First-principles data

Within r2SCAN+rVV10, the etch step (*O)SiF3 + HF(g) + HF(g) → *OH + HF(g) + SiF4(g) (HF breaking the last Si-O back bond, with a second HF as the proton's relay; once the site has reacted with 2 HF) on amorphous SiO₂ with a surface concentration of 1.4 free –OH sites/nm² (at the Si that starts bonded to F at 1.56, F at 1.57, F at 1.58 and O at 1.59 Å, whose 1.59 Å bond breaks, 1.45 nm² cell) (remark: one patch of a glass that a learned potential made; one site of one small amorphous model; the surface is metastable, as it has a lower form) is found to have a lower bound on the transition state's imaginary frequency of 631 cm-1.